| crystal | theory | Ge-Cl distance (reacting bond in the first reactant) [Å] | Ge-Cl Mayer bond order (reacting bond in the first reactant) | Hirshfeld charge on the Ge in the first reactant [e] | Al-C distance (reacting bond in the second reactant) [Å] | Al-C Mayer bond order (reacting bond in the second reactant) | Hirshfeld charge on the Al in the second reactant [e] |
|---|---|---|---|---|---|---|---|
| gas-phase ligand-exchange reaction GeCl₂(CH₃)₂ + Al(CH₃)₃ → GeCl(CH₃)₃ + Al(CH₃)₂Cl | ωB97X-D3(BJ) | 2.15 | 1.01 | 0.43 | 1.96 | 1.05 | 0.59 |